At the r²SCAN level, CaScZrIr2 [I-4m2] shows an ε″ (interband, 3 eV) of 10 and an ε″ (interband, 5 eV) of 11.
According to r²SCAN, ScRhAuZn [F-43m] has an ε″ (interband, 0.5 eV) of 33, an ε″ (interband, 0.75 eV) of 18, an ε″ (interband, 1 eV) of 27, an ε″ (interband, 1.25 eV) of 12, an ε″ (interband, 1.5 eV) of 9.8 and an ε″ (interband, 2 eV) of 8.0.
According to r²SCAN+rVV10, ZrTeSe [P3m1] has an ε″ (interband, 3 eV) of 4.3 and an ε″ (interband, 5 eV) of 11.
At the r²SCAN level, SrIrPdGa2 [P4/nmm] shows an ε″ (interband, 3 eV) of 7.0 and an ε″ (interband, 5 eV) of 4.2.